DFT results

Crystal	Space group	Theory	Result
Ag6IrF12	#148	r2SCAN meta-GGA	field gradient's asymmetry (Ag) 0.32; field gradient Vzz (Ir) 13.4 ×10²¹ V/m²; field gradient's asymmetry (Ir) 0.00; quadrupole coupling size (Ir) 265 MHz; highest NQR line (Ir) 133 MHz
TaCoRuIr	Pmmm	r2SCAN meta-GGA	field gradient's asymmetry (Ru) 0.25
PdPtSb6	C2/m	r2SCAN+rVV10	field gradient's asymmetry (Pd) 0.35; field gradient Vzz (Pt) -1.70 ×10²¹ V/m²; field gradient's asymmetry (Pt) 0.90
La2Pd4AuAs3	#115	r2SCAN meta-GGA	field gradient's asymmetry (La) 0.30; field gradient Vzz (Au) 13.2 ×10²¹ V/m²; field gradient's asymmetry (Au) 0.00
KLiHgBr4	P21/m	r2SCAN+rVV10	field gradient's asymmetry (Li) 0.37
Na3Tl3HgBr8	R-3m	r2SCAN+rVV10	field gradient's asymmetry (Tl) 0.29
Fe2Pd8Pt	#71	r2SCAN meta-GGA	field gradient's asymmetry (Fe) 0.16; field gradient Vzz (Pt) -6.17 ×10²¹ V/m²; field gradient's asymmetry (Pt) 0.05
SrMg2Au2	#139	r2SCAN meta-GGA	field gradient's asymmetry (Au) 0.00; quadrupole coupling size (Au) 225 MHz; highest NQR line (Au) 112 MHz